Simulation summary

Crystal, Case, Functional, Remark, Result
reaction Ru(cymene)(tmm)* → Ru(cyclo[C(CH(CH3)2)CHCHC(CH2)CHCH])(tmm)* + H* on Ru(0001) precovered with 10.1 H per nm², "1.59 nm² cell, cymene: p-cymene, tmm: trimethylenemethane", r²SCAN+rVV10//rev-vdW-DF2, the same calculation in rev-vdW-DF2 missed its lab check on clean surfaces' barriers; the search may have missed a lower arrangement of the layer; any barrier to entering the layer is left out, transition-state energy referenced to the vapor-phase reactant -1.48 eV
"Si (001) (2×1 phase, H-capped elsewhere)", "band of the wag of SiH2 bonded to two Si (mixed with the twist of SiH2 bonded to two Si; one mode per cell) at the reacting site after the step Si2H6(g) → Si2H5* + H* (at the two atoms of one dimer (bare Si and bare Si)), cell covering 2.4 square nanometres", DFT-PBEsol, the product may have lower forms, ν̃_harm 653 1/cm
O-site N dopant in a-InGaZnO4, "O site with initial bond lengths O–Zn = 1.92, 1.95, 2.22 Å and O–In = 2.09 Å", HSE06 (relaxed in HSE06), "a learned potential made the glass; not checked against measurements, and a related check on crystals missed; the RPA puts such levels lower in energy; one site in one model", (-1/+1) thermodynamic transition level below the conduction band edge 0.79 eV
amorphous SiO2 with a surface OH density of 4.1 nm⁻², "surface O atom (bonded to Si, and to Si of the adsorbate; 0.4 Å below the adsorbate-free surface's top heavy atom) beside the adsorbed product of the step O-H* + SiMe3(NC4H8) → O-SiMe2(NC4H8)* + CH4, adsorbate coverage of 0.69 per nm²", HSE06 ΔSCF on r²SCAN+rVV10 geometries, "its lab check passed, but had no case like this; one small patch, and a learned potential made the glass; the surface is metastable, as it has a lower form; the product may have lower forms", "O 1s core ionization energy (relative to the vacuum level of the surface with no adsorbate, calibrated using one experimental peak) 537.77 eV; O 1s chemical shift referenced to the substrate's own O 1s line -0.40 eV"